Computed values

Q: What does DFT-LDA give for hexagonal SrCd₃Al₂ [P6/mmm] (on the lattice of SrAg3Al2)?
A: The density of states within about 0.2 eV of the Fermi level is 0.322 states/eV per atom.

Task: estimate the optPBE-vdW result for tetragonal Mg₂Zr₂Sc [I4/mmm].
Answer: density of states within about 0.2 eV of the Fermi level 0.906 states/eV per atom

Q: What does GGA-PBEsol give for Zr2IrNi3Si4 [P-4m2] (+0.5% biaxial strain in the (001) plane)?
A: The density of states within about 0.2 eV of the Fermi level is 0.396 states/eV per atom.

Task: estimate the HSE result for TeSe [F-43m].
Answer: density of states within about 0.2 eV of the Fermi level 0.807 states/eV per atom and mean Fermi velocity 5.727 10⁵ m/s

Task: estimate the r²SCAN result for rhombohedral Sc₂Pd₄ZnIn [R3̄m] (+1.5% biaxial strain in the (11-20) plane, other dimensions held).
Answer: density of states within about 0.2 eV of the Fermi level 0.516 states/eV per atom, energy relative to the unstrained cell 6.500 meV/atom and mean in-plane stress, positive in tension 4.103 GPa

Task: estimate the r2SCAN-L result for tetragonal Sc₄LiZnGa₂ [P4/mmm].
Answer: density of states within about 0.2 eV of the Fermi level 0.667 states/eV per atom

Q: What does MS-PBEl give for orthorhombic Au₆CdPb [Pmm2]?
A: The density of states within about 0.2 eV of the Fermi level is 0.360 states/eV per atom.

Q: What does LDA+SOC give for tetragonal MnFe₂MgN [P4/mmm] (+1% biaxial strain in the (001) plane)?
A: The density of states within about 0.2 eV of the Fermi level is 0.947 states/eV per atom, the largest spin moment on one atom is 1.327 μB and the largest orbital moment on one atom, in size is 0.036 μB.

Q: What does AM05 give for beta-AgLi [Pm3̄m] (on the lattice of AgZn)?
A: The density of states within about 0.2 eV of the Fermi level is 0.300 states/eV per atom and the mean Fermi velocity is 10.07 10⁵ m/s.

Task: estimate the HSE result for hexagonal Zr₂InN [P6₃/mmc].
Answer: density of states within about 0.2 eV of the Fermi level 0.344 states/eV per atom

Q: What does OFR2 give for MgVBr6 [R-3] (+3% biaxial strain in the (0001) plane)?
A: The density of states within about 0.2 eV of the Fermi level is 0.562 states/eV per atom, the spin polarisation near the Fermi level is 99.74 % and the largest spin moment on one atom is 1.280 μB.

Q: What does GGA-PBEsol give for tetragonal ZrTiMoCo [P4mm]?
A: The density of states within about 0.2 eV of the Fermi level is 0.944 states/eV per atom, the mean Fermi velocity is 2.844 10⁵ m/s, the spin polarisation near the Fermi level is -8.53 %, the largest spin moment on one atom is 0.449 μB, the magnetocrystalline anisotropy (positive for an easy axis) is 0.007 meV/atom and the magnetocrystalline anisotropy per volume (positive for an easy axis) is 0.074 MJ/m³.